Simulation summary

- MgFeRhPt in F-43m, neutral Mg-on-Fe antisite, 32-atom cell, from the pure elements: PBEsol defect formation energy -1.48 eV
- Sc$_{5}$Ir$_{4}$Ga in #123, neutral scandium on the iridium site (site 1 of 2), 40-atom cell, from the pure elements: r2SCAN (remark: doubtful: it includes the strain energy of another functional's geometry) defect formation energy 2.89 eV
- ScPd$_{14}$Ag in #123, neutral palladium vacancy defect (site 4 of 5), 32-atom cell, from the pure elements: PBEsol defect formation energy 1.36 eV
- MgZnGe$_{3}$O$_{8}$ in #8, neutral hydrogen interstitial defect, 26-atom cell, from the pure elements: PBEsol defect formation energy 1.35 eV
- Ta$_{6}$Ru$_{7}$ in #166, neutral tantalum vacancy defect (16-fold site), 52-atom cell, Ta-rich: SCAN+rVV10 (remark: doubtful: it includes the strain energy of another functional's geometry) defect formation energy 2.74 eV
- Ti$_{2}$MoPd in #225, neutral palladium on the titanium site, 32-atom cell, from the pure elements: mBEEF (remark: doubtful: it includes the strain energy of another functional's geometry) defect formation energy 1.32 eV
- NbMo$_{2}$Pt$_{4}$Al$_{4}$ in #8, neutral platinum vacancy defect (next to 2 Al, 2 Mo, 2 Nb and 6 Pt), 33-atom cell, from the pure elements: PET-OMat-S (machine-learned potential) defect formation energy 2.01 eV
- Ba$_{4}$Bi$_{2}$O in #11, neutral oxygen vacancy defect, 28-atom cell, from the pure elements: PBEsol+D3 (remark: doubtful: it includes the strain energy of another functional's geometry) defect formation energy 6.05 eV
- Al$_{3}$N$_{2}$As in #156, neutral aluminum vacancy defect (site 6 of 6), 36-atom cell, from the pure elements: HSE06 (remark: doubtful: it includes the strain energy of another functional's geometry) defect formation energy 2.31 eV
- BeB$_{2}$C$_{2}$ in #59, neutral carbon vacancy defect (site 2 of 3), 40-atom cell, from the pure elements: r2SCAN defect formation energy 4.96 eV
- Mg$_{2}$YAu in #216, neutral magnesium on the yttrium site, 32-atom cell, from the pure elements: MS1 (remark: doubtful: it includes the strain energy of another functional's geometry) defect formation energy 1.04 eV
- Hf$_{4}$GaAsN$_{2}$ in #187, neutral gallium on the hafnium site (site 1 of 2), 32-atom cell, from the pure elements: HSE06 (remark: doubtful: it includes the strain energy of another functional's geometry) defect formation energy 4.34 eV
- YbCrO$_{3}$ in #62, neutral lithium interstitial defect, 40-atom cell, from the pure elements: PBEsol defect formation energy 1.55 eV
- Hf$_{2}$PdNi$_{9}$ in #123, neutral nickel vacancy defect (site 4 of 4), 48-atom cell, from the pure elements: PBEsol defect formation energy 1.44 eV
- GeSi$_{7}$ in #1, neutral germanium on the silicon site (site 5 of 14), 32-atom cell, Si-rich: LDA (remark: doubtful: it includes the strain energy of another functional's geometry) defect formation energy -0.06 eV
- VCo9Al2 in P4/mmm, neutral Al vacancy, 48-atom cell, from the pure elements: r2SCAN (remark: doubtful) defect formation energy 2.50 eV